Simulation summary

Compound & Case & Functional & Remark & Morse estimate of the anharmonic vibrational wave number [cm⁻¹] \\
\hline
β-Si$_3$N$_4$(0001) functionalized with NH$_2$ at 6.0/nm² and NH at 6.0/nm² & band of the symmetric N-H stretch of weakly hydrogen-bonded NH2 bonded to Si (one mode per cell) at the reacting site before the step N-H* + SiHCl3 → N-SiHCl2* + HCl, A$_{cell}$ = 1.5 nm² & r2SCAN+rVV10 & such values missed their lab check in r2SCAN+rVV10; rough for a hydrogen-bonded group & 3340 \\
a-InGaZnO$_4$ surface at a coverage of 6.9 OH/nm² & band of the O-H stretch of weakly hydrogen-bonded OH bonded to Ga (one mode per cell) at the reacting site before the step O-H* + HfCl4 → O-HfCl3* + HCl, A$_{cell}$ = 1.2 nm² & r2SCAN+rVV10 & such values missed their lab check in r2SCAN+rVV10; one small patch, and a learned potential made the glass; rough for a hydrogen-bonded group & 3491 \\